Task: estimate the r2SCAN+rVV10 result for the reaction SiH2Cl* → SiH2* + Cl* (decomposition of an adsorbed fragment; the group's Cl moves to a surface Si atom that is three or more bonds from its site, and its Si atom bonds to a surface Si atom that is two bonds from its site) at the two atoms of one dimer (Si-SiH2Cl and Si-Cl) on otherwise adsorbate-free Si(001) 2×1 surface with one P atom in the subsurface directly under the adsorption site (2.36 nm² supercell).
Answer: R(Cl-Si) in the transition-state geometry, new bond 2.54 Å, transition-state interatomic distance of the Si–Si bond made in the reaction 3.12 Å, TS bond length of the Si–Cl bond that is cleaved 2.31 Å and minimum possible magnitude of the imaginary frequency at the saddle point 146 cm-1

Q: What does r2SCAN+rVV10 give for the reaction BCl3 → BCl2* + Cl* on SiO$_{2}$ (amorphous, dried, strained exposed Si, 1.4 free OH/nm²) (surface cell area 1.45 nm²) (remark: one patch of a glass that a learned potential made; the slab has a lower form)?
A: The Cl–Si separation at the saddle point for the bond that forms is 3.22 Å, the B–O separation at the saddle point for the bond that forms is 2.10 Å, the d$_{TS}$(Si–O) of the bond cleaved in the reaction is 1.72 Å and the lower bound on the saddle-point imaginary frequency is 170 cm-1.